Calculations on As4Ni6Y (P-6m2) with DFT-r2SCAN yield a principal EFG component V_zz at the Y site of -4.44 ×10²¹ V/m² and a (V_xx − V_yy)/V_zz at the Y site of 0.00. Calculations on Ga5Ni2Sr (Immm) with DFT-r2SCAN yield a principal EFG component V_zz at the Sr site of 4.57 ×10²¹ V/m², a (V_xx − V_yy)/V_zz at the Sr site of 0.02, a magnitude of e²qQ/h at the Sr site of 33.7 MHz, a highest-frequency Sr NQR line of 5.62 MHz, a principal EFG component V_zz at the Ni site of -0.53 ×10²¹ V/m² and a (V_xx − V_yy)/V_zz at the Ni site of 0.24. With DFT-r2SCAN, we obtain for Cu3HfS4 (Amm2) a principal EFG component V_zz at the Hf site of -21.8 ×10²¹ V/m², a (V_xx − V_yy)/V_zz at the Hf site of 0.14, a magnitude of e²qQ/h at the Hf site of 1778 MHz and a highest-frequency Hf NQR line of 380 MHz. With DFT-r2SCAN, we obtain for Pt2Sc2Si (C2/c) a principal EFG component V_zz at the Sc site of -2.21 ×10²¹ V/m², a (V_xx − V_yy)/V_zz at the Sc site of 0.77, a magnitude of e²qQ/h at the Sc site of 11.8 MHz, a highest-frequency Sc NQR line of 2.36 MHz, a principal EFG component V_zz at the Si site of 1.70 ×10²¹ V/m² and a (V_xx − V_yy)/V_zz at the Si site of 0.20. With DFT-r2SCAN, we obtain for BaNi (Cmcm) a principal EFG component V_zz at the Ba site of -5.97 ×10²¹ V/m², a (V_xx − V_yy)/V_zz at the Ba site of 0.32, a magnitude of e²qQ/h at the Ba site of 34.0 MHz, a highest-frequency Ba NQR line of 17.3 MHz, a principal EFG component V_zz at the Ni site of -1.50 ×10²¹ V/m² and a (V_xx − V_yy)/V_zz at the Ni site of 0.66. Calculations on ScHfC (Pmmn) with DFT-r2SCAN yield a principal EFG component V_zz at the Sc site of 3.78 ×10²¹ V/m², a (V_xx − V_yy)/V_zz at the Sc site of 0.08, a magnitude of e²qQ/h at the Sc site of 20.1 MHz, a highest-frequency Sc NQR line of 4.30 MHz, a principal EFG component V_zz at the Hf site of -25.0 ×10²¹ V/m² and a (V_xx − V_yy)/V_zz at the Hf site of 0.02. With DFT-r2SCAN, we obtain for BaScGa (P4/nmm) a principal EFG component V_zz at the Ba site of -0.99 ×10²¹ V/m², a (V_xx − V_yy)/V_zz at the Ba site of 0.00, a magnitude of e²qQ/h at the Ba site of 5.64 MHz, a highest-frequency Ba NQR line of 2.82 MHz, a principal EFG component V_zz at the Sc site of 2.63 ×10²¹ V/m² and a (V_xx − V_yy)/V_zz at the Sc site of 0.00. With DFT-r2SCAN, we obtain for CdF11NaZr2 (C2/m) a principal EFG component V_zz at the Na site of 1.53 ×10²¹ V/m², a (V_xx − V_yy)/V_zz at the Na site of 0.52, a magnitude of e²qQ/h at the Na site of 3.85 MHz, a highest-frequency Na NQR line of 2.01 MHz, a principal EFG component V_zz at the Cd site of -2.16 ×10²¹ V/m² and a (V_xx − V_yy)/V_zz at the Cd site of 0.20. Calculations on S4SbTi (P2/m) with r2SCAN+rVV10 yield a principal EFG component V_zz at the Ti site of -1.50 ×10²¹ V/m², a (V_xx − V_yy)/V_zz at the Ti site of 0.22, a magnitude of e²qQ/h at the Ti site of 8.97 MHz, a highest-frequency Ti NQR line of 1.91 MHz, a principal EFG component V_zz at the Sb site of 2.91 ×10²¹ V/m² and a (V_xx − V_yy)/V_zz at the Sb site of 0.69. With r2SCAN+rVV10, we obtain for C12H26N2O10 (P-1) a principal EFG component V_zz at the N site of 2.06 ×10²¹ V/m², a (V_xx − V_yy)/V_zz at the N site of 0.41, a magnitude of e²qQ/h at the N site of 1.02 MHz and a highest-frequency N NQR line of 0.868 MHz. With DFT-r2SCAN, we obtain for YMg5Rh2 (Immm) a principal EFG component V_zz at the Y site of 11.0 ×10²¹ V/m², a (V_xx − V_yy)/V_zz at the Y site of 0.08, a principal EFG component V_zz at the Rh site of -2.72 ×10²¹ V/m² and a (V_xx − V_yy)/V_zz at the Rh site of 0.40. Calculations on Ir2NiSi2Y (Imma) with DFT-r2SCAN yield a principal EFG component V_zz at the Y site of -4.90 ×10²¹ V/m², a (V_xx − V_yy)/V_zz at the Y site of 0.47, a principal EFG component V_zz at the Ni site of -1.63 ×10²¹ V/m², a (V_xx − V_yy)/V_zz at the Ni site of 0.82, a magnitude of e²qQ/h at the Ni site of 6.38 MHz and a highest-frequency Ni NQR line of 3.53 MHz.